We ran r2SCAN on the P63mc phase of ZnO incorporating 2.6×10²¹ Ca atoms per cm³ in place of 6.25% of its Zn atoms (periodic dopants in the neutral charge state, lattice vectors of the r2SCAN-relaxed undoped host, spin-orbit effects omitted) (remark: not checked against measurements) and found that its dopant scattering potential for electrons (rms matrix element times cell volume, between states 0.60 Å⁻¹ apart and 1.05 eV from the band edge) is 38 eV Å³.

We ran HSE06+rVV10 on r2SCAN+rVV10 geometries on single Al atom on freestanding pristine monolayer HfS2 in the 1T phase (remark: the same calculation in r2SCAN+rVV10 missed its lab check) and found that its binding energy (at its deepest site, against the free atom, positive if bound) is 2.36 eV.

When the reaction in which water breaks the Si-Cl bond of aqueous SiCl(OH)2-Cl (+3 explicit H2O, pure H2O, associative) is calculated with ωB97M-V/C-PCM//B3LYP-D4 (remark: this method missed its lab check), the Gibbs energy barrier at 25 °C (largest rise from the reactants or any minimum reached first) is 35.3 kJ/mol and the log10 of the Eyring rate per bond in s⁻¹ (25 °C, in pure water) is 6.6.

We ran CCSD(T)//ωB97X-D3(BJ) on the gas-phase dissociative ionization e⁻ + LaH(OMe)2 → LaH(OMe)⁺ + OCH3 + 2 e⁻ (remark: not checked against measurements) and found that its thermochemical threshold energy at 0 K is 9.97 eV.

We ran PBEsol + dilute-defect thermodynamics with r2SCAN vibrations on a Zr vacancy (VZr) in hexagonal intermetallic Zr4Al3 (P6/mmm, no. 191) (site symmetry 6mm, multiplicity 2) (remark: the same calculation in r2SCAN missed its lab check on diffusion in compounds) and found that its log10 of the equilibrium concentration per lattice site at 400 °C (stoichiometric crystal) is -16.1, its log10 of the equilibrium concentration per lattice site at 400 °C (0.2 at.% excess Al) is -13.1 and its log10 of the equilibrium concentration per lattice site at 400 °C (0.2 at.% excess Zr) is -19.1.

When an interstitial F atom (F_i) in zinc blende Si0.5Ge0.5 (F-43m, no. 216) (an ordered alloy, charge +1, atom: Ge with 1 F at 1.97 Å and 3 Si at 2.37 Å, 2.0 Å from the defect) is calculated with HSE06 ΔSCF on r2SCAN geometries (remark: such values missed their lab check; metastable, as the same atoms form a lower defect; one k-point can split like atoms by about 0.3 eV), the core-level Ge 2p binding-energy shift (relative to the perfect crystal) is 1.24 eV.

We ran ωB97X-D3(BJ) on gaseous ClNO2 (name: nitryl chloride) and found that its N-O distance (center to ligand) is 1.185 Å, its N-Cl distance is 1.822 Å, its Cl-N-O angle is 114 degrees and its O-N-O angle is 131 degrees.

When a C atom (bonded to 3 H and Si; one of 3 alike) of intact adsorbed SiMe3(NMe2) on Cu(111) (clean surface) (θ = 1.14 nm⁻²) is calculated with PBEsol ΔSCF on r2SCAN+rVV10 geometries (remark: not checked against measurements; the hole is probably overscreened in this small cell), the core-level C 1s binding-energy shift (relative to C bonded to 3 H and Si in gaseous SiMe3(NMe2), after adding the adsorbate-free surface's work function) is -0.75 eV.

When the Al adatom on the Al-terminated (100) surface of CsCl-type NiAl (lowest-energy termination, no surface reconstruction) is calculated with PBEsol (remark: the same calculation in r2SCAN missed its lab check on pure metals' adatoms; this ideal face wouldn't be stable in equilibrium), the migration barrier is 1.01 eV and the activation energy of diffusion, formation plus migration (stoichiometric crystal at 300 °C) is 1.53 eV.

When gaseous Co(acac)2 (name: bis(acetylacetonato)cobalt) is calculated with r2SCAN-D4//ωB97X-D3(BJ) (remark: not checked against measurements), the vertical ionization energy is 7.51 eV and the adiabatic ionization energy is 6.88 eV.

We ran transition-state theory on ωB97M-V//r2SCAN+rVV10 on the reaction O-H* + HfCp2Me2 → O-Hf(C5H5)Me2* + CpH (HfCp2Me2 = bis(cyclopentadienyl)dimethylhafnium) on amorphous SiO2 surface bearing 4.1 OH groups per nm² (1.45 nm² supercell, gas pressure 10 Pa) (remark: r2SCAN+rVV10 missed its lab check on sticking probabilities; one patch of a glass that a learned potential made; the saddle may be that of another motion; the slab has a lower form; with estimated vibrations) and found that its log10 of the net rate per site in s⁻¹, ignoring competing reactions (150 °C) is -8.3, its log10 of the net rate per site in s⁻¹, ignoring competing reactions (250 °C) is -6.8, its log10 of the net rate per site in s⁻¹, ignoring competing reactions (350 °C) is -6.0 and its log10 of the net rate per site in s⁻¹, ignoring competing reactions (450 °C) is -5.4.

When the gas-phase dissociative electron attachment e⁻ + CH2(SiMe3)2 → (CH3)2SiCH2Si(CH3)3 + CH3⁻ (parent molecule: bis(trimethylsilyl)methane) is calculated with CCSD(T)//ωB97X-D3(BJ) (remark: not checked against measurements), the thermochemical threshold energy at 0 K is 3.87 eV.

When a Ga atom (bonded to 6 O; to 4 O without the defect; 3.89 Å from the defect) at an O vacancy (charge +2; the missing O was bonded to 1 In, 1 Ga and 1 Zn; nearest metals In at 2.2 Å, Ga at 2.5 Å, Zn at 2.7 Å, Zn at 3.0 Å and Ga at 3.8 Å) in non-crystalline In–Ga–Zn oxide with [In]:[Ga]:[Zn] = 1:3:2 is calculated with r2SCAN (remark: not checked against measurements; a learned potential made the glass; includes a lasting rearrangement of the glass; without the cell's charged background, about 0.2 eV higher per unit of positive charge; with the core hole its sign may differ), the initial-state Ga 1s binding-energy shift (relative to its element's mean in the defect-free film) is -0.25 eV and the initial-state Ga 1s binding-energy shift (relative to the same atom without the defect) is -0.08 eV.

We ran ωB97M-V//ωB97X-D3(BJ) on gaseous AlMe2(OH2) (name: aquadimethylaluminium) and found that its Al 3p share of the orbital emptied by vertical ionization is 45 %, its Al 3s share of the orbital emptied by vertical ionization is 24 %, its C 2p share of the orbital emptied by vertical ionization is 9 %, its H 1s share of the orbital emptied by vertical ionization is 7 %, its share of the orbital emptied by vertical ionization that lies outside the free atoms' occupied shells is 9 % and its root-mean-square radius of the orbital emptied by vertical ionization is 1.9 Å.

When a T-phase (P42/nmc) Hf0.5Zr0.5O2 (100) film with 4 layers of metal ions and vacuum on both sides (indices based on a 3.6 × 3.6 × 5.2 Å unit cell, layered Hf/Zr ordering, bare surfaces) is calculated with LDA on r2SCAN+rVV10 geometries (remark: not checked against measurements), the energy of the crystal that it was cut from relative to the bulk monoclinic (P21/c) phase is 84.5 meV per cation.

When Si-substituted wurtzite Al0.75Sc0.25N (cation-site fraction 6.25%) with compensating cation vacancies (cation-site fraction 2.08%) ((0001) film, biaxial strain ε = +3%, one quasi-random cation arrangement in an Al32Sc12Si3N48 cell) is calculated with r2SCAN (remark: not checked against measurements), the static permittivity perpendicular to c (at fixed strain) is 9.87 and the static permittivity along c (at fixed strain) is 14.28.

We ran transition-state theory on rev-vdW-DF2//r2SCAN+rVV10 on the etch step *WO2 + *O → WO3(g) (the W is an adatom, and takes O from the terrace) on W(110) with 8.0 O per nm² on its terrace (1.13 nm² cell) (remark: not checked against measurements; a higher saddle may lie on the way; the products lie above the transition state) and found that its log10 of the rate constant of crossing the barrier in s⁻¹ (25 °C) is 0.4, its log10 of the rate constant of crossing the barrier in s⁻¹ (250 °C) is 5.9 and its log10 of the rate constant of crossing the barrier in s⁻¹ (600 °C) is 8.8.

We ran PBEsol at r2SCAN's lattice on the Fe-H pair (Fe_Ga–H_i) in wurtzite GaN (P6_3mc, no. 186) (charge 0, Cs symmetry, local vibrational mode: the 2nd highest of 4, a bend or wag of H across its bond to N) and found that its harmonic wavenumber is 875 cm-1.

We ran PBE0-D3(BJ) on gaseous IrI (remark: spin-orbit coupling is treated only roughly) and found that its Ir-I distance (centre to ligand) is 2.448 Å, its intrinsic atomic orbital charge on the central Ir is 0.16 e and its Bader charge on the central Ir is 0.11 e.

When the reaction MoOCl4 → MoOCl3* + Cl* on disordered RuO2/Ru(0001) with 3.8 OH nm⁻², a stand-in for ruthenium's native oxide (1.57 nm² supercell) is calculated with optB88-vdW//r2SCAN+rVV10 (remark: r2SCAN+rVV10 missed its lab check on barriers; a lower path may exist; a structure isn't fully relaxed; its electronic state is in doubt; one patch of a glass that a learned potential made), the transition-state energy (relative to the separated reactants) is -1.19 eV.

We ran HSE06 on r2SCAN geometries on an In atom (bonded to 5 O and 1 H; to 5 O without the defect; 1.98 Å from the defect) at interstitial H (charge -1; as H on metal; nearest metals In at 1.8 Å, In at 2.0 Å, Ga at 3.2 Å, In at 3.3 Å and Zn at 3.5 Å) in non-crystalline In–Ga–Zn oxide with [In]:[Ga]:[Zn] = 10:1:1 (remark: such values missed their lab check, which had only other elements; a learned potential made the glass; usually not the lowest form at this charge) and found that its quadrupole coupling C_Q of ¹¹⁵In is -166 MHz.

When the reaction Hf-O + HCl → Hf-Cl + H-O of one molecule with one Hf-O bond in amorphous phase of HfO2 (at one 2.12 Å bond picked as typical, with the attacked Hf bonded to 7 O, and the leaving O to 4 Hf at angles of 97°, 103° and 104° to the bond, before the molecule comes) is calculated with r2SCAN+rVV10 (remark: a learned potential made the glass), the Bader charge of the attacked Hf is 2.64 e and the Bader charge of the leaving O is -1.30 e.

We ran scalar-relativistic Hartree-Fock on a two-atom system of uncharged Mn and Rh in free space (lowest electronic state found, relative to the separated-atom limit) (remark: not checked against measurements) and found that its interaction energy (1.2 Å apart) is 46.10 eV, its interaction energy (1.3 Å apart) is 31.05 eV, its interaction energy (1.4 Å apart) is 21.38 eV, its interaction energy (1.5 Å apart) is 14.73 eV, its interaction energy (1.6 Å apart) is 10.24 eV and its interaction energy (1.8 Å apart) is 5.119 eV.

When H interstitial in 1:1:2 (In:Ga:Zn) amorphous In-Ga-Zn oxide (sample-averaged) is calculated with DD-PBE0 + transition-state theory with r2SCAN prefactors (remark: a learned potential made the glass; the activation energy is too high, to judge by measurements), the activation energy of the defect's diffusivity (charge +1, 100 to 400 °C) is 1.21 eV.